Computed values

DD-PBE0 predicts that an O vacancy holding one H in amorphous In-Sn-Zn oxide (In:Sn:Zn = 1:1:1) (remark: a learned potential made the glass; not checked against measurements; leaves out levels buried in the valence band; some of its traps are shallow in r2SCAN, and may ionise in a larger cell) has a standard deviation over sites of the occupied Kohn-Sham defect level, charge -1 of 0.31 eV.

HISS gives H at an interstitial site in amorphous Ga-Sn-Zn oxide (Ga:Sn:Zn = 1:2:4 at. ratio) (remark: a learned potential made the glass; not checked against measurements; leaves out levels buried in the valence band) a std. dev. over sites of the occupied Kohn-Sham defect eigenvalue, charge -1, hydroxyl adjacent to two trapped electrons of 0.29 eV.